{"compound": "Ta₃TiSe₈", "system": "2D sheet", "method": "PBEsol", "density of states within about 0.2 eV of the Fermi energy [states/eV per atom]": 0.415}
{"compound": "Re₃MoO₁₂", "space_group": "Im3̄m", "method": "PBEsol", "volume per atom [Å³ per atom]": 13.3}
{"compound": "AuGaSn", "space_group": "I4mm", "method": "PET-OMat-S (machine-learned potential)", "volume per atom [Å³ per atom]": 21.4}
{"compound": "Bi₂ZrWO₈", "space_group": "C2", "method": "PBEsol", "volume per atom [Å³ per atom]": 13.2}
{"compound": "GaAlAs₂", "space_group": "P1", "system": "P1 order", "method": "PBEsol", "remark": "doubtful: it relaxed to a cell whose proportions differ from the given one's by over 8%", "E_form [eV/atom]": -0.37}
{"compound": "Na2TeCl3Br3", "space_group": "R3m", "method": "PET-OMAD-S+D3(BJ) (machine-learned potential)", "E_form [eV/atom]": -1.11}
{"compound": "K₃Cl₂Br", "space_group": "P6̄m2", "system": "P-6m2 order with 25% unlike pairs", "method": "MACE-MPA-0+D3(BJ) (machine-learned potential)", "E_form [eV/atom]": -2.09}
{"compound": "TaWAl₆", "space_group": "P6̄m2", "system": "on the lattice of TaWCu6", "method": "WC", "density of states within about 0.2 eV of the Fermi energy [states/eV per atom]": 0.442}